Simulation summary

Na2Ba2Te3 (No. 166)
functional: GGA-PBE
total magnetic moment per atom: 0.00 μ_B/atom

KCr3As3 (P21/m), no spin
functional: r²SCAN
mass density: 4.70 g/cm3
cohesive energy E_c: 3.01 eV atom⁻¹
Fermi-level density of states: 0.288 per eV per atom

chalcopyrite AgInTe2
functional: HSE06
theoretical direct band gap: 0.99 eV
experiment: smallest direct gap = 1.12 eV (300 K, absorption)

CuNi3O4 (No. 65)
functional: r²SCAN
remark: the magnetic order is undecided
total magnetic moment per atom: 0.00 μ_B/atom